Computed values

Pr2Br5 (P21/m) by r2SCAN+rVV10 and PBEsol => band center of the strongest IR absorption 138 cm^-1, maximum IR mode intensity 202 km/mol, total intensity of the IR-active modes 745 km/mol, highest polar LO phonon frequency 190 cm^-1
Gd3Ga5O12 (Ia-3d) by r2SCAN and HSE06 => band center of the strongest IR absorption 308 cm^-1, maximum IR mode intensity 4667 km/mol, total intensity of the IR-active modes 13843 km/mol, highest polar LO phonon frequency 707 cm^-1
BaZnTe2O7 (Ama2) by r²SCAN => band center of the strongest IR absorption 300 cm^-1, maximum IR mode intensity 1108 km/mol, total intensity of the IR-active modes 7362 km/mol, highest polar LO phonon frequency 797 cm^-1
perovskite CaSnO3 by r²SCAN => band center of the strongest IR absorption 302 cm^-1, maximum IR mode intensity 632 km/mol, total intensity of the IR-active modes 3712 km/mol, highest polar LO phonon frequency 726 cm^-1
Ca2NiSbO6 (#2) by r2SCAN+U and HSE06 => band center of the strongest IR absorption 631 cm^-1, maximum IR mode intensity 798 km/mol, total intensity of the IR-active modes 8189 km/mol, highest polar LO phonon frequency 742 cm^-1
Ba2Mn(BO3)2 (#12) by r2SCAN+U and HSE06 => band center of the strongest IR absorption 1203 cm^-1, maximum IR mode intensity 2676 km/mol, total intensity of the IR-active modes 8321 km/mol, highest polar LO phonon frequency 1333 cm^-1
Sr4CaO5 (I4/m) by r²SCAN => band center of the strongest IR absorption 210 cm^-1, maximum IR mode intensity 3100 km/mol, total intensity of the IR-active modes 6438 km/mol, highest polar LO phonon frequency 493 cm^-1
K2NdP5O15 (#9) by r²SCAN => band center of the strongest IR absorption 969 cm^-1, maximum IR mode intensity 1750 km/mol, total intensity of the IR-active modes 15518 km/mol, highest polar LO phonon frequency 1327 cm^-1